DFT results

compound  space group  system  method  calculated smallest direct gap [eV]
monoclinic S7SeZn8  Pm  +1.5% uniaxial strain parallel to [010]  HSE06@PBE  2.910